[r2SCAN meta-GGA] LuCd2 (P6/mmm, No. 191): width of the hyperbolic frequency range = 0.00 eV, average imaginary part of the interband relative permittivity (800–2500 nm) = 17
[r2SCAN meta-GGA] Mg8AgAl2 (Immm): product of resistivity and electron mean free path along the least favourable axis = 17.2 ×10⁻¹⁶ Ω m²
[r2SCAN meta-GGA] Ba6Y3Cu9O20 (P-1): net magnetic moment μ = 0.00 μB per atom
[r2SCAN meta-GGA] CaMgAu2Zn2 (P-3m1): Au 5d orbital occupancy per atom = 9.8, band center ε_5d − EF of occupied Au states = -4.93 eV, Zn 3d orbital occupancy per atom = 10, band center ε_3d − EF of occupied Zn states = -7.55 eV
[r²SCAN+rVV10] Ba2CeBr8 (C2/m, No. 12): cell volume per atom = 39.5 Å3/atom
[r2SCAN meta-GGA] Ba2Ni4CuSi4 (C2/m, No. 12): B0 = 74 GPa
[r²SCAN+rVV10] C32H22CuN8O4S4 (P1, No. 1): Cu 3d orbital occupancy per atom = 9.5, normalized first moment of the occupied Cu 3d projected density of states about the VBM = -3.02 eV, C 2p orbital occupancy per atom = 2.5, normalized first moment of the occupied C 2p projected density of states about the VBM = -6.23 eV, O 2p orbital occupancy per atom = 4.3, normalized first moment of the occupied O 2p projected density of states about the VBM = -5.12 eV
[r²SCAN+rVV10] Rb2NaTlCl4 (P2/m, No. 10): theoretical minimum direct energy gap = 4.20 eV, theoretical band gap including spin-orbit coupling = 3.89 eV
[r2SCAN meta-GGA] SrHg (Pm-3m): N(EF) = 0.62 per eV per atom
[r2SCAN meta-GGA] Lu3B5O12 (Pmna, No. 53): valence-band separation Ev1 − Ev2 = 0.00 eV
[r2SCAN meta-GGA] LaNpO2S (P3m1, No. 156): net magnetic moment μ = 0.80 μB per atom
[r2SCAN meta-GGA] Ba4YNb3O12 (Im-3m): Ba 5d projected DOS at the Fermi level (states/eV per Ba atom) = 0.060, Y 4d projected DOS at the Fermi level (states/eV per Y atom) = 0.17, Nb 4d projected DOS at the Fermi level (states/eV per Nb atom) = 1.46, O 2p projected DOS at the Fermi level (states/eV per O atom) = 0.079
[r2SCAN meta-GGA] FrAsTeO6 (P312, No. 149): ⟨q_Bader⟩(Fr) = 0.94 e, ⟨q_Bader⟩(As) = 2.83 e, ⟨q_Bader⟩(Te) = 3.39 e, ⟨q_Bader⟩(O) = -1.19 e
[r2SCAN meta-GGA] Ba5B4TeO14 (P4/mnc, No. 128): formation energy = -2.75 eV atom⁻¹
[r2SCAN meta-GGA] LaPtGaN (P4/nmm): cell volume per atom = 17.6 Å3/atom
[r2SCAN meta-GGA] Mn5Ga3Ge2 (Cmcm, No. 63) (remark: metallic, and in good metals electrons carry most of the heat): B/G = 1.23, longitudinal acoustic velocity = 4.36 km s⁻¹, transverse speed of sound = 2.72 km s⁻¹, average acoustic velocity = 3.00 km s⁻¹, Debye characteristic temperature = 360 K, minimum lattice thermal conductivity = 0.89 W/mK
[r²SCAN+rVV10] LaSnOTe2 (P4/nmm, No. 129): La 5d projected DOS at the Fermi level (states/eV per La atom) = 0.019, La 4f projected DOS at the Fermi level (states/eV per La atom) = 0.006, Sn 5s projected DOS at the Fermi level (states/eV per Sn atom) = 0.15, Sn 5p projected DOS at the Fermi level (states/eV per Sn atom) = 0.14, O 2p projected DOS at the Fermi level (states/eV per O atom) = 0.018, Te 5s projected DOS at the Fermi level (states/eV per Te atom) = 0.009
[HSE06 hybrid DFT] TaNbO4 (P2/c): theoretical minimum direct energy gap = 0.49 eV, theoretical band gap including spin-orbit coupling = 0.14 eV, theoretical minimum vertical band gap in the presence of SOC = 0.48 eV
[r²SCAN+rVV10] C8H19ClGaN (P-1, No. 2): theoretical energy band gap = 5.07 eV
[r²SCAN shifted to the HSE06 gap] Cr2S3 (P-3, No. 147): theoretical absorption onset energy minus bandgap = 0.00 eV, threshold energy for direct absorption of 10 per micrometer = 1.76 eV, optical absorption coefficient for vertical transitions at a wavelength of 589 nm = 22 per μm, photovoltaic efficiency limit of a 0.5 μm film from direct optical transitions = 33.2 %
[r2SCAN meta-GGA] MnP-type CoAs: Co 3d projected DOS at the Fermi level (states/eV per Co atom) = 0.47, As 4s projected DOS at the Fermi level (states/eV per As atom) = 0.038, As 4p projected DOS at the Fermi level (states/eV per As atom) = 0.17
[r2SCAN meta-GGA] CrMnRuSi (F-43m, No. 216): λ_dip (reflectance) = 480 nm, reflectance R(λ_dip) = 45 %
[r2SCAN meta-GGA] ZrPdZn (Cmcm, No. 63): Zr-site Vzz = 1.60 ×10²¹ V/m², zirconium electric field gradient (EFG) asymmetry parameter = 0.62, magnitude of the Zr quadrupole coupling constant = 6.81 MHz, highest zero-field quadrupole resonance frequency of the Zr nuclei = 1.92 MHz, Pd-site Vzz = -5.89 ×10²¹ V/m², palladium electric field gradient (EFG) asymmetry parameter = 0.41
[r2SCAN meta-GGA] Zn2SnS4 (P-42m, No. 111): band gap pressure coefficient = 22.2 meV/GPa, theoretical volume deformation potential of the band gap aV = -1.09 eV, theoretical volume deformation potential of the minimum direct band gap = -1.09 eV, modulus of hydrostatic compression = 49.2 GPa
[r2SCAN meta-GGA] Sr2ScNpS6 (P21/c, No. 14): formation energy = -2.06 eV atom⁻¹
[r²SCAN+rVV10] C2H4N6O4 (P-1, No. 2): C 2p orbital occupancy per atom = 2.4, normalized first moment of the occupied C 2p projected density of states about the VBM = -5.03 eV, H 1s orbital occupancy per atom = 0.5, normalized first moment of the occupied H 1s projected density of states about the VBM = -6.52 eV, O 2p orbital occupancy per atom = 4.4, normalized first moment of the occupied O 2p projected density of states about the VBM = -2.81 eV
[r2SCAN meta-GGA] MgZn3S4 (Pm): stiffness coefficient c46 = 0.0 GPa
[r²SCAN shifted to the HSE06 gap] BaHgCr2O8 (R-3, No. 148): threshold energy for direct absorption of 1 per micrometer = 3.58 eV, theoretical absorption onset energy minus bandgap = 0.07 eV, threshold energy for direct absorption of 10 per micrometer = 3.96 eV, optical absorption coefficient for vertical transitions at a wavelength of 589 nm = 0.00 per μm, photovoltaic efficiency limit of a 0.5 μm film from direct optical transitions = 0.9 %
[r2SCAN meta-GGA] Yb2IrIn8 (P4/mmm, No. 123): CIELAB lightness L* = 86, CIELAB red-green coordinate a* = -1, color parameter b* = 0.00, C* value in CIELAB color space = 1
[r2SCAN meta-GGA] Fe7C3 (P63mc): first-neighbor distance r(Fe–C) = 1.93 angstrom
[r²SCAN+rVV10] Y2Ti2O5Te2 (I4/mmm): first-neighbor distance r(Ti–O) = 1.80 angstrom, first-neighbor distance r(Y–O) = 2.39 angstrom, first-neighbor distance r(Y–Te) = 3.10 angstrom
[r²SCAN shifted to the HSE06 gap] LiSbO3 (Pnna, No. 52): refractive index at 589 nm for light polarized along a = 1.91, refractive index nb at 589 nm = 1.83, RI at 589 nm (along c) = 1.87